amorphous indium gallium oxide with an atomic In:Ga ratio of 2:1, O atom (bonded to 2 In and 1 Ga; 3.16 Å from the defect) at an O vacancy holding two H (charge +2; as one H on metal and a hydroxyl; the missing O was bonded to 2 In and 2 Ga; nearest metals Ga at 1.9 Å, In at 2.2 Å, In at 2.3 Å, Ga at 3.3 Å and Ga at 3.5 Å)
functional: LAK on r²SCAN geometries
remark: such values missed their lab check; a learned potential made the glass
¹⁷O QCC (C_Q): 3.22 MHz

amorphous indium zinc oxide with an atomic In:Zn ratio of 1:3, O atom (bonded to 1 In and 3 Zn; 3.68 Å from the defect) at interstitial H (charge +1; as a hydroxyl; nearest metals Zn at 2.3 Å, Zn at 2.5 Å, In at 2.6 Å, In at 2.9 Å and Zn at 2.9 Å)
functional: LAK on r²SCAN geometries
remark: such values missed their lab check; a learned potential made the glass; includes a lasting rearrangement of the glass
¹⁷O QCC (C_Q): 3.33 MHz

amorphous indium zinc oxide with an atomic In:Zn ratio of 1:1, O atom (neighbours Zn at 1.95 Å (which has 4 O), In at 2.09 Å (5 O), In at 2.16 Å (6 O), In at 2.23 Å (5 O); 2.56 Å from the defect) at an O vacancy holding one H (charge +1; as H on metal; the missing O was bonded to 3 In and 1 Zn; nearest metals Zn at 1.8 Å, In at 2.2 Å, In at 2.3 Å, In at 2.8 Å and In at 2.9 Å)
functional: HSE06 on r²SCAN geometries
remark: such values missed their lab check; a learned potential made the glass
¹⁷O QCC (C_Q): -1.94 MHz
EFG tensor asymmetry: 0.82

In-Ga-Zn oxide (amorphous, 4:2:3 metal atomic ratio), O atom (bonded to 2 In and 1 Ga; 2.45 Å from the defect) at an O vacancy holding one H (charge -1; as H on metal; the missing O was bonded to 2 In and 1 Ga; nearest metals In at 1.8 Å, In at 1.8 Å, Ga at 2.1 Å, In at 3.1 Å and Ga at 3.2 Å)
functional: LAK on r²SCAN geometries
remark: such values missed their lab check; a learned potential made the glass; it may ionize in a larger cell; metals trap two of the electrons, and in HSE06 such forms are almost never as stable as charge +1
¹⁷O QCC (C_Q): 3.08 MHz

In-Ga-Zn oxide (amorphous, 3:2:1 metal atomic ratio), O atom (bonded to 3 In and 1 Ga; 2.84 Å from the defect) at an O vacancy holding two H (charge +2; as one H on metal and a hydroxyl; the missing O was bonded to 3 In and 1 Ga; nearest metals In at 2.1 Å, In at 2.2 Å, Ga at 2.4 Å, In at 2.4 Å and Ga at 3.7 Å)
functional: HSE06 on r²SCAN geometries
remark: such values missed their lab check; a learned potential made the glass
¹⁷O QCC (C_Q): -1.55 MHz

In-Ga-Zn oxide (amorphous, 3:1:1 metal atomic ratio), O atom (bonded to 1 In, 1 Ga and 2 Zn; to 1 In, 1 Ga and 1 Zn without the defect; 3.17 Å from the defect) at an O vacancy holding two H (charge +2; as one H on metal and a hydroxyl; the missing O was bonded to 2 In and 1 Ga; nearest metals Ga at 1.7 Å, In at 2.3 Å, In at 2.9 Å, In at 3.3 Å and Zn at 3.4 Å)
functional: r²SCAN
remark: such values missed their lab check; a learned potential made the glass; includes a lasting rearrangement of the glass
¹⁷O QCC (C_Q): -4.20 MHz
EFG tensor asymmetry: 0.80

In-Ga-Zn oxide (amorphous, 1:1:4 metal atomic ratio), O atom (bonded to 2 In and 2 Zn; 3.15 Å from the defect) at an O vacancy with one H 3.0 Å away (charge -1; as H on metal; the missing O was bonded to 1 In and 2 Zn; the metals nearest to the vacant site are In at 1.5 Å, Zn at 1.7 Å, Zn at 2.6 Å, Ga at 3.1 Å and Zn at 3.1 Å)
functional: r²SCAN
remark: such values missed their lab check; a learned potential made the glass; metals trap two of the electrons, and in HSE06 such forms are almost never as stable as charge +1
¹⁷O QCC (C_Q): 2.84 MHz
EFG tensor asymmetry: 0.51

In-Ga-Zn oxide (amorphous, 1:4:1 metal atomic ratio), O atom (bonded to 3 Ga; 2.98 Å from the defect) at an O vacancy (charge 0; the missing O was bonded to 3 Ga; nearest metals Ga at 1.5 Å, Ga at 1.7 Å, Ga at 2.5 Å, Ga at 3.3 Å and Ga at 3.5 Å)
functional: HSE06 on r²SCAN geometries
remark: such values missed their lab check; a learned potential made the glass
¹⁷O QCC (C_Q): 4.85 MHz

amorphous indium zinc oxide with an atomic In:Zn ratio of 2:1, O atom (bonded to 4 In at 2.05 to 2.30 Å), defect-free, quenched sample 3
functional: LAK on r²SCAN geometries
remark: such values missed their lab check; a learned potential made the glass
¹⁷O QCC (C_Q): -3.71 MHz

In-Ga-Zn oxide (amorphous, 2:3:1 metal atomic ratio), O atom (bonded to 2 Ga and 1 Zn; 2.95 Å from the defect) at interstitial H (charge -1; as H on metal; nearest metals Ga at 1.6 Å, Ga at 2.3 Å, Ga at 2.5 Å, Ga at 2.7 Å and Ga at 3.0 Å)
functional: LAK on r²SCAN geometries
remark: such values missed their lab check; a learned potential made the glass; usually not the lowest form at this charge
¹⁷O QCC (C_Q): 3.17 MHz

amorphous In-Ga-Zn oxide (In:Ga:Zn = 2:1:3), O atom (bonded to 3 In and 1 Zn; 3.48 Å from the defect) at interstitial H (charge +1; as a hydroxyl; nearest metals Zn at 2.4 Å, In at 2.5 Å, Zn at 2.7 Å, In at 2.7 Å and Ga at 3.0 Å)
functional: HSE06 on r²SCAN geometries
remark: such values missed their lab check; a learned potential made the glass; includes a lasting rearrangement of the glass
¹⁷O QCC (C_Q): 3.61 MHz

amorphous gallium zinc oxide with an atomic Ga:Zn ratio of 2:1, O atom (bonded to 2 Ga and 1 Zn; 2.93 Å from the defect) at an O vacancy (charge +2; the missing O was bonded to 3 Ga; nearest metals Ga at 2.5 Å, Ga at 3.3 Å, Zn at 3.3 Å, Zn at 3.4 Å and Ga at 3.5 Å)
functional: HSE06 on r²SCAN geometries
remark: such values missed their lab check; a learned potential made the glass; includes a lasting rearrangement of the glass
¹⁷O QCC (C_Q): 4.89 MHz

amorphous gallium zinc oxide with an atomic Ga:Zn ratio of 1:5, O atom (bonded to 1 Ga and 2 Zn; 2.76 Å from the defect) at an O vacancy (charge +2; the missing O was bonded to 2 Ga and 1 Zn; nearest metals Ga at 2.1 Å, Zn at 2.6 Å, Zn at 3.0 Å, Ga at 3.3 Å and Zn at 3.4 Å)
functional: LAK on r²SCAN geometries
remark: such values missed their lab check; a learned potential made the glass
¹⁷O QCC (C_Q): 6.11 MHz

In-Ga-Zn oxide (amorphous, 2:1:1 metal atomic ratio), O atom (bonded to 2 In and 1 Ga; 2.65 Å from the defect) at interstitial H (charge +1; as a hydroxyl; nearest metals Zn at 2.6 Å, In at 2.7 Å, In at 3.0 Å, In at 3.0 Å and In at 3.0 Å)
functional: r²SCAN
remark: such values missed their lab check; a learned potential made the glass; includes a lasting rearrangement of the glass
¹⁷O QCC (C_Q): 3.81 MHz
EFG tensor asymmetry: 0.40

amorphous indium gallium oxide with an atomic In:Ga ratio of 1:2, O atom (bonded to 1 In and 2 Ga; 2.81 Å from the defect) at interstitial H (charge -1; as a hydroxyl; nearest metals Ga at 2.4 Å, In at 2.6 Å, Ga at 2.7 Å, Ga at 2.8 Å and Ga at 3.1 Å)
functional: HSE06 on r²SCAN geometries
remark: such values missed their lab check; a learned potential made the glass; metals trap two of the electrons, and in HSE06 such forms are almost never as stable as charge +1; includes a lasting rearrangement of the glass
¹⁷O QCC (C_Q): 4.86 MHz

In-Ga-Zn oxide (amorphous, 1:1:2 metal atomic ratio), O atom (bonded to 2 Ga and 1 Zn; 1.82 Å from the defect) at interstitial H (charge -1; as a hydroxyl; nearest metals Zn at 2.5 Å, Ga at 2.5 Å, Zn at 2.6 Å, Ga at 2.7 Å and Zn at 2.8 Å)
functional: HSE06 on r²SCAN geometries
remark: such values missed their lab check; a learned potential made the glass; metals trap two of the electrons, and in HSE06 such forms are almost never as stable as charge +1; includes a lasting rearrangement of the glass
¹⁷O QCC (C_Q): 4.97 MHz